formula & space group & system & theory & remark & result & experiment \\
\hline
Ca3Ag3As2P & P3 & - & PET-OMat-S+D3(BJ) (machine-learned potential) & - & incompressibility 70 GPa & - \\
Rb2InFeF6 & Fm-3m & - & PBE+U & - & ΔE_f -2.70 eV per atom & - \\
FeCoNi & Amm2 & +3% biaxial strain in the (001) plane & DFT-PBEsol & - & near-Fermi-level density of states (DOS, window half-width ≈ 0.2 eV) 0.967 states/eV per atom; electron spin polarization in an energy window around E_F -65.28 %; maximum site-projected spin moment 2.500 μB; avg. in-plane stress (+ = tension) 8.814 GPa & - \\
NaH4N3C3O4 & P-1 & +1% [001] uniaxial strain & PBE+D3(BJ) & doubtful & hole effective mass m_h* harmonically averaged over directions 7.205 m0 & - \\
Ag4NCl & P-6m2 & on the lattice of Na4NCl & rev-vdW-DF2 & - & calculated band gap 0.00 eV & - \\
Mg3ZnO4 & R3m & - & AM05 & - & ΔE_f -2.36 eV per atom & - \\
SnGePbSiO8 & Imm2 & - & DFT-PBEsol & - & S-wave velocity of the polycrystalline material 3.594 km/s; Θ_D (elastic) 541.5 K & - \\
AlB3N4 & Pm & - & GFN1-xTB (tight binding) & - & average volume per atom 8.0 Å^3/atom & - \\
Li6CoSn2 & P-62m & - & PET-OMat-S (machine-learned potential) & - & incompressibility 32 GPa & - \\
CaSrZrSnO6 & F-43m & - & rigid-ion Morse (force field) & - & average volume per atom 13.7 Å^3/atom & - \\
MgCd2ZnTe4 & Cm & +1% [001] uniaxial strain, lateral dimensions fixed & HSE06@PBE & - & calculated band gap 1.69 eV & - \\
Ni3Ag3Sn2 & Pm & - & DFT-PBEsol & - & near-Fermi-level density of states (DOS, window half-width ≈ 0.2 eV) 0.726 states/eV per atom & - \\
Zr2HfO6 & P-3m1 & 2.5 GPa & DFT-PBE & - & average volume per atom 11.0 Å^3/atom & - \\
PbSnO2 & P4/nmm & -0.8% biaxial strain parallel to (001) & PBE+D3(BJ) & - & average volume per atom 18.9 Å^3/atom & - \\
Li8SiGeO8 & Amm2 & - & DFT-PBEsol & - & longest Si bond length in the first coordination shell 1.665 Å & - \\
B2 CoFe & Pm-3m & 12 GPa & DFT-PBEsol & - & near-Fermi-level density of states (DOS, window half-width ≈ 0.2 eV) 0.751 states/eV per atom; electron spin polarization in an energy window around E_F -64.38 %; maximum site-projected spin moment 2.641 μB & CoFe (Pm-3m) at ambient pressure: ordered moment = 2.9 μB (for Fe) \\